DFT results

Q: What does PBEsol give for a (110)-oriented surface of Al5Cu4Rh (space group P4/m, No. 83) (13.9 Å thick)?
A: The surface energy is 1.71 J/m².